DFT-PBEsol gives collapsed tetragonal Fe$_{2}$CaAs$_{2}$ a formation energy of -0.60 eV/atom.

revPBE+D3(BJ) predicts that ordered Cd$_{0.75}$Zn$_{0.25}$S in Cm (remark: doubtful: it includes the strain energy of another functional's geometry) has a formation energy of -0.71 eV/atom.